First-principles data

| compound | space group | system | method | remark | result |
|---|---|---|---|---|---|
| Ti2CN | I41/amd | Ca migration by the vacancy mechanism, an ordered alloy, on Ti's site, paired with a vacancy of Ti | DFT (r2SCAN) | - | Bader atomic charge of calcium in the transition-state configuration 1.28 e; Ca magnetic moment at the saddle point 0 Bohr magnetons; V_rel (saddle point) 11.8 Å^3; shortest Ca-N interatomic distance at the saddle point 2.23 Å; shortest Ca-C interatomic distance at the saddle point 2.29 Å |
| monoclinic zirconium(IV) oxide | - | Cl–Ca defect pair (Cl_{O}–Ca_{Zr}), charge -1, on the O site with 3 Zr at 2.05 to 2.16 Å, atom: Ca with 6 O at 2.21 to 2.44 Å and 1 Cl at 2.66 Å, part of the defect | DFT (r2SCAN) | - | QTAIM atomic charge of Ca in the ground state 1.56 e |
| zirconium(III) nitride (ZrN) | Fm-3m, #225 | Ca substitutional on Zr | DFT (r2SCAN) | - | Ca Bader charge 1.34 e; local magnetic moment on Ca 0 Bohr magnetons; Ω_rel 2.9 Å^3; minimum Ca-N distance 2.36 Å |
| tantalum(IV) carbide (TaC) | Fm-3m, #225 | Ca substitutional on Ta | DFT (r2SCAN) | - | Ca Bader charge 1.26 e; local magnetic moment on Ca 0 Bohr magnetons; Ω_rel 5.0 Å^3; minimum Ca-C distance 2.33 Å |
| one Ca atom on free-standing monolayer 1T-PtSe2 with one Se vacancy in the upper face | - | where it lands from above | r2SCAN+rVV10 | - | q_Bader(Ca) 1.47 e; μ_Ca (Hirshfeld) 0.17 Bohr magnetons; total spin moment M_tot 2 Bohr magnetons; shortest Ca-Pt distance 2.82 Å |
| tantalum(III) nitride (TaN) | P-6m2, #187 | vacancy-assisted Ca migration, replacing tantalum, with a tantalum-site vacancy as its partner | DFT (r2SCAN) | a structure wasn't relaxed in its final electronic state | Bader atomic charge of calcium in the transition-state configuration 1.27 e; Ca magnetic moment at the saddle point 0.09 Bohr magnetons; V_rel (saddle point) 2.8 Å^3; shortest Ca-N interatomic distance at the saddle point 2.27 Å; shortest Ca-Ta interatomic distance at the saddle point 2.85 Å |
| Ni₂Al₃ | P-3m1, #164 | vacancy-assisted Ca migration, replacing aluminum, with an aluminum-site vacancy as its partner | DFT (r2SCAN) | - | Bader atomic charge of calcium in the transition-state configuration 1.21 e; Ca magnetic moment at the saddle point 0 Bohr magnetons; V_rel (saddle point) 9.8 Å^3; shortest Ca-Ni interatomic distance at the saddle point 2.52 Å; shortest Ca-Al interatomic distance at the saddle point 2.81 Å |
| cubic yttrium sesquioxide | - | Zr–Ca defect pair (Zr_{Y}–Ca_{Y}), charge 0, on the Y site with 6 O at 2.28 Å and the Y site with 6 O at 2.25 to 2.33 Å, atom: Ca with 6 O at 2.35 to 2.46 Å, part of the defect | DFT (r2SCAN) | - | QTAIM atomic charge of Ca in the ground state 1.57 e |